DFT results

the reaction Ir(MeCp)(chd)* → Ir(chd)* + (MeCp)* on Ir(111) precovered with 5.6 NH per nm², 1.61 nm² cell, chd: 1,3-cyclohexadiene / rev-vdW-DF2 (remark: this method missed its lab check on clean surfaces' barriers; the layer has a lower arrangement that the search missed; the search may have missed a lower arrangement of the layer; DFT didn't follow the whole path) / intrinsic activation energy of the surface step, from the adsorbed reactant: 1.93 eV / TS energy vs. gas-phase reactant: 0.94 eV
reaction chd* → cyclo[CH2CHCHCHCHCH]* + H* on Mo(110) precovered with 2.3 (Cp) per nm², 1.75 nm² cell, chd: 1,3-cyclohexadiene / RPBE//rev-vdW-DF2 (remark: the reactant is unbound in this method, so this means little) / intrinsic activation energy of the surface step, from the adsorbed reactant: 0.23 eV